Calculated properties

DFT-r2SCAN predicts that a Ga atom (bonded to 4 O and 1 H; to 4 O without the defect; 2.12 Å from the defect) at interstitial H (charge -1; as H on metal; nearest metals Ga at 1.6 Å, Ga at 2.1 Å, In at 3.1 Å, Ga at 3.3 Å and Ga at 3.4 Å) in In-Ga-Zn oxide (amorphous, 1:4:1 metal atomic ratio) (remark: such values missed their lab check; a learned potential made the glass; usually not the lowest form at this charge; includes a lasting rearrangement of the glass) has a ⁷¹Ga quadrupole coupling C_Q (eQV_zz/h) of 24.0 MHz and a η (EFG) of 0.17.

LAK on r2SCAN geometries predicts that a Ga atom (with a share of the trapped electrons; neighbours O at 1.88 and 1.90 Å; H at 1.79 Å; nearest metal Zn at 2.32 Å; 1.4 Å from the defect) at an O vacancy holding one H (charge -1; as H on metal; the missing O was bonded to 2 Ga and 1 Zn; nearest metals Ga at 1.4 Å, Zn at 1.8 Å, Ga at 2.2 Å, Ga at 3.1 Å and Ga at 3.2 Å) in gallium zinc oxide (amorphous, 2 Ga per 1 Zn) (remark: such values missed their lab check; a learned potential made the glass; metals trap two of the electrons) has a ⁷¹Ga quadrupole coupling C_Q (eQV_zz/h) of -35.9 MHz and a η (EFG) of 0.70.

LAK on r2SCAN geometries gives a Ga atom (bonded to 4 O at 1.81 to 1.92 Å) in gallium zinc oxide (amorphous, 5 Ga per 1 Zn) (defect-free, quenched sample 3) (remark: such values missed their lab check; a learned potential made the glass) a ⁷¹Ga quadrupole coupling C_Q (eQV_zz/h) of 20.2 MHz.

HSE06 on r2SCAN geometries gives a Ga atom (neighbours O at 1.80, 1.83 and 2.02 Å; H at 1.55 Å; nearest metal In at 2.99 Å; 1.55 Å from the defect) at an O vacancy holding two H (charge 0; as two H on metals; the missing O was bonded to 2 Ga; nearest metals Ga at 1.7 Å, Ga at 1.9 Å, Ga at 2.6 Å, In at 3.4 Å and In at 3.5 Å) in indium gallium oxide (amorphous, 1 In per 2 Ga) (remark: such values missed their lab check; a learned potential made the glass; includes a lasting rearrangement of the glass) a ⁷¹Ga quadrupole coupling C_Q (eQV_zz/h) of 38.8 MHz and a η (EFG) of 0.59.

HSE06 on r2SCAN geometries gives a Ga atom (with a share of the trapped electrons; neighbours O at 1.93, 1.93, 2.01 and 2.05 Å; nearest metal In at 2.86 Å; 1.86 Å from the defect) at an O vacancy (charge 0; the missing O was bonded to 1 In and 2 Ga; nearest metals In at 1.5 Å, Ga at 1.9 Å, In at 3.2 Å, Ga at 3.2 Å and Ga at 3.4 Å) in indium gallium oxide (amorphous, 2 In per 1 Ga) (remark: such values missed their lab check; a learned potential made the glass; includes a lasting rearrangement of the glass) a ⁷¹Ga quadrupole coupling C_Q (eQV_zz/h) of -12.4 MHz and a η (EFG) of 0.51.

DFT-r2SCAN predicts that a Ga atom (bonded to 5 O; 3.24 Å from the defect) at interstitial H (charge +1; as a hydroxyl; nearest metals Ga at 2.4 Å, Ga at 2.5 Å, Ga at 2.5 Å, Ga at 2.6 Å and Ga at 3.0 Å) in Ga2O3 in the amorphous state (remark: such values missed their lab check; a learned potential made the glass) has a ⁷¹Ga quadrupole coupling C_Q (eQV_zz/h) of 15.8 MHz and a η (EFG) of 0.42.

LAK on r2SCAN geometries gives a Ga atom (neighbours O at 1.79, 1.85 and 2.00 Å; H at 1.52 Å; nearest metal Ga at 3.18 Å; 1.52 Å from the defect) at an O vacancy holding one H (charge -1; as H on metal; the missing O was bonded to 1 In and 2 Ga; nearest metals Ga at 1.8 Å, In at 2.1 Å, Ga at 2.1 Å, Ga at 3.4 Å and Ga at 3.6 Å) in amorphous In-Ga oxide (In:Ga = 1:5) (remark: such values missed their lab check; a learned potential made the glass; metals trap two of the electrons, and in HSE06 such forms are almost never as stable as charge +1) a ⁷¹Ga quadrupole coupling C_Q (eQV_zz/h) of 38.0 MHz and a η (EFG) of 0.85.

r2SCAN with semicore states gives a Ga atom (bonded to 5 O at 1.88 to 2.04 Å) in indium gallium oxide (amorphous, 3 In per 1 Ga) (defect-free, quenched sample 6) (remark: such values missed their lab check; a learned potential made the glass) a ⁷¹Ga quadrupole coupling C_Q (eQV_zz/h) of 9.2 MHz.

LAK on r2SCAN geometries predicts that a Ga atom (neighbours O at 1.95, 1.96, 1.98 and 2.12 Å; H at 1.55 Å; nearest metal Ga at 2.82 Å; 1.55 Å from the defect) at interstitial H (charge -1; as H on metal; nearest metals Ga at 1.5 Å, Zn at 2.1 Å, Ga at 2.7 Å, Zn at 2.9 Å and Ga at 3.1 Å) in amorphous Ga-Zn oxide (Ga:Zn = 1:1) (remark: such values missed their lab check; a learned potential made the glass; usually not the lowest form at this charge; includes a lasting rearrangement of the glass) has a ⁷¹Ga quadrupole coupling C_Q (eQV_zz/h) of -36.0 MHz and a η (EFG) of 0.18.

DFT-r2SCAN predicts that a Ga atom (bonded to 4 O; 3.00 Å from the defect) at interstitial H (charge +1; as a hydroxyl; nearest metals Ga at 2.5 Å, Zn at 2.5 Å, Zn at 2.6 Å, In at 2.8 Å and Ga at 3.0 Å) in In-Ga-Zn oxide (amorphous, 1:2:1 metal atomic ratio) (remark: such values missed their lab check; a learned potential made the glass) has a ⁷¹Ga quadrupole coupling C_Q (eQV_zz/h) of 13.4 MHz and a η (EFG) of 0.83.

LAK on r2SCAN geometries predicts that a Ga atom (bonded to 5 O; 3.31 Å from the defect) at interstitial H (charge -1; as H on metal; nearest metals Zn at 1.7 Å, Ga at 2.0 Å, In at 2.2 Å, In at 2.3 Å and Zn at 2.9 Å) in In-Ga-Zn oxide (amorphous, 2:3:1 metal atomic ratio) (remark: such values missed their lab check; a learned potential made the glass; usually not the lowest form at this charge) has a ⁷¹Ga quadrupole coupling C_Q (eQV_zz/h) of -11.9 MHz.

r2SCAN with semicore states gives a Ga atom (bonded to 5 O at 1.86 to 2.08 Å) (the lower in coupling of 2 such) in indium gallium oxide (amorphous, 1 In per 1 Ga) (defect-free, quenched sample 6) (remark: such values missed their lab check; a learned potential made the glass) a ⁷¹Ga quadrupole coupling C_Q (eQV_zz/h) of -12.9 MHz.